Formula & Space group & Case & Method & Remark & Result \\
\hline
sapphire (Al₂O₃) & - & interstitial Co atom (Coᵢ), charge 0, spin 1/2, about C1 symmetry, nucleus: Al with 5 O at 1.81 to 2.22 Å and 1 Co at 2.07 Å, 2.07 Å from the atom with the most spin & DD-PBE0 on HSE06 geometries & this charge is never the stable one & quadrupole coupling constant C_Q(²⁷Al) -19.1 MHz; Voronoi atomic spin population ρ -0.110 electrons \\
ordered Hf₀.₅Zr₀.₅O₂ & Pc & complex formed by an interstitial H atom and an Y atom occupying a Zr lattice site (Hᵢ–Y_Zr), net spin 1 μB at charge -1 and 0 μB at charge -2, in a metastable form at charge -1 & hybrid DFT (HSE06) & one charge is never the lowest (negative U) & (2−/1−) thermodynamic transition level above the valence band edge 2.41 eV; (2−/1−) thermodynamic transition level below the conduction band edge 3.21 eV \\
fragmentation of surface-bound Mo(C₆H₆)₂ into surface-bound Mo(C₆H₆) and C₆H₆ on the (001) face of beta-Mo₂N terminated by molybdenum and nitrogen & - & - & harmonic transition-state theory on optB88-vdW//rev-vdW-DF2 & the same calculation in rev-vdW-DF2 missed its lab check on barriers; an adsorbed state has a lower form, perhaps behind a barrier; the path may rise further; a lower path, on which other bonds change too, may exist; only an estimate, as no saddle converged & log₁₀ of the forward rate constant k_f (s⁻¹) at 200 °C 0.8; log₁₀ of the forward rate constant k_f (s⁻¹) at 300 °C 2.9; log₁₀ of the forward rate constant k_f (s⁻¹) at 400 °C 4.4 \\
α-quartz SiO2 & P3221 & Mg on Si's site next to P on Si's site, net spin 1 μB at charge 0 and 0 μB at charge -1 & hybrid DFT (HSE06) & such values missed their lab check & spectral width of the emission at T = 0 K (e⁻ capture, initial q = 0) 0.67 eV; full width at half maximum of the emission band at 0 K for hole capture at charge -1 0.52 eV \\
TiO₂ (rutile, P4₂/mnm, clean (110) surface) & - & ligand transfer O* + PCl3 → O-PCl2* + Cl*, which hands Cl to a top Ti atom (originally bonded to 5 O), 1.15 nm² cell & r2SCAN+rVV10 & its electronic state is in doubt; other bonds change too; sensitive to the slab's thickness & zero-point vibrational energy correction to the reaction energy, separated reactants to product 0.12 eV \\
HfF₄* + SiCl₃* → HfF₃* + SiCl₃F* on Si-terminated HfSi(210), indexed in the b < c < a setting & - & - & harmonic transition-state theory on RPBE//rev-vdW-DF2 & further bonds break past the saddle & log10 k_fwd (s⁻¹ per site, unit coverages) at 200 °C -4.0; log10 k_fwd (s⁻¹ per site, unit coverages) at 300 °C -1.0; log10 k_fwd (s⁻¹ per site, unit coverages) at 400 °C 1.0; base-10 logarithm of the per-site reverse rate constant in s⁻¹ at 300 °C and unit coverages 12.8 \\
luzonite Ga₀.₇₅Al₀.₂₅As & P-43m & Gd atom occupying a Ga lattice site (GdGa), an ordered alloy, in the growth that favours it most, with chemical potentials relative to the elements of -3.61 eV for Gd and -0.9 eV for Ga & r2SCAN with HSE06 band edges & the guest's 4f shell is frozen; not checked against measurements & defect formation energy at the valence band maximum (q = 0) 2.34 eV; E_form (E_F at midgap) 2.34 eV \\
Mo & Im-3m & cleavage through a sheet of As on Mo sites in the (100) plane, 2.52 As per nm² or 1 per 4 primitive cells of the plane, neutral cell, cut between atomic planes 1.58 Å apart, with As in the crystal before cleaving & DFT (r2SCAN) & r2SCAN probably overstates the clean faces' magnetism & partial charge on arsenic from Bader analysis -0.81 e; shortest As-Mo interatomic distance 2.746 angstrom; sheet-normal dilatation 0.00 angstrom \\
ordered Mg₀.₇₅Cd₀.₂₅Te & P-43m & Ir atom occupying a Mg lattice site (IrMg), an ordered alloy, with the pure elements as reservoirs & rev-vdW-DF2 with HSE06 band edges & not checked against measurements & E_form (E_F at midgap) 4.39 eV; equilibrium charge state for a mid-gap Fermi level 0.00 e \\
monoclinic HfO2 & P21/c & S on O's site next to S on O's site, charge 0, on the O site with 3 Hf at 2.04 to 2.14 Å & DFT (r2SCAN) & - & Bader charge on a single Hf atom at 3.0 Å from the defect centre 2.58 e; Bader charge on a single O atom at 3.4 Å from the defect centre -1.30 e; Bader charge on a single O atom at 3.7 Å from the defect centre -1.33 e; q_Bader(O) for one atom 3.8 Å from the defect center (lower of 2 distinct values at this distance) -1.36 e; mean Bader charge on the 2 O atoms in the higher-valued of 2 groups at 3.8 Å from the defect centre -1.29 e; Bader charge on a single Hf atom at 3.9 Å from the defect centre 2.55 e \\
GaP & F-43m & Ni on Ga's site at the perfect screw dislocation, Burgers vector 1/2⟨110⟩, line along ⟨110⟩, core structure: glide set, reconstructed with a double period, one defect per 15.4 Å of line & DFT (r2SCAN) & this method missed its lab check in Si & defect–dislocation interaction energy, attraction counted as positive, Fermi energy 0.16 eV above the valence band edge 0.86 eV; defect–dislocation interaction energy, attraction counted as positive, Fermi energy 1.38 eV above the valence band edge 0.78 eV \\
interstitial O near the SiO₂/4H-SiC interfaces on both polar faces & - & 0.6 Å into the amorphous SiO2 from interface 2, the C face, (000-1), of 4H-SiC against SiO2, bonded to 2 Si at charge 0, bonded to 2 Si at charge -2 & hybrid DFT (HSE06) & one site in one model; a metastable level; includes a wider rearrangement of the stack; its rebonding leaves an atom further out short of a bond; the defect moves or rebonds away from this site; this method missed its lab check & 0/-1 trap level above the valence band edge of 4H-SiC 3.07 eV; E_C − ε(0/-1) of 4H-SiC 0.07 eV; E(0/-1) − E_V, with E_V of amorphous SiO₂ 5.29 eV; E_C − E_t (0/-1, a-SiO₂) 2.18 eV \\
vacuum-separated ZrO₂ (001) slab containing 6 cation layers and constructed from the monoclinic structure (space group P21/c) & - & 2×1 cell, bare, doped with 1 Zn for Zr and 1 O vacancy per 54 Å² cell, dopants in the middle layers & r2SCAN+rVV10 & not checked against measurements; the doped film is only metastable & E_sol (wurtzite ZnO consumed, monoclinic ZrO₂ released) 1.607 eV per Zn; unsigned change in vacuum-level step relative to the undoped film 0.22 eV \\
an O vacancy in amorphous In-Ti oxide (In:Ti = 5:1) & - & - & DD-PBE0 & a learned potential made the glass; not checked against measurements; only 9 of 24 sites gave a value; in r2SCAN it would probably ionise first at most sites; a larger cell would probably lower r2SCAN's barrier at most sites & σ_sites of the minimum single-hop vacancy hopping barrier, q = 0 0.53 eV \\
an O vacancy with added N near the interface of Al2O3 on GaN(0001) & - & 1.1 Å into the amorphous Al2O3 from interface 2, the N face, (000-1), of GaN against Al2O3 & HISS & one site in one model; the same calculation in HSE06 missed its lab check & (+1/0) charge transition level above the VBM of GaN 0.85 eV; (0/-1) charge transition level above the VBM of GaN 2.33 eV \\
gaseous WO2Cl2 & - & name: dichlorodioxotungsten & binary-encounter-Bethe (BEB) theory on G0W0 levels//ωB97X-D3(BJ) & not checked against measurements & total electron-impact ionization cross section at 15 eV 0.937 Å²; total electron-impact ionization cross section at 20 eV 4.04 Å²; total electron-impact ionization cross section at 30 eV 8.32 Å²; total electron-impact ionization cross section at 50 eV 12.1 Å²; total electron-impact ionization cross section at 70 eV 13.2 Å²; total electron-impact ionization cross section at 100 eV 13.1 Å² \\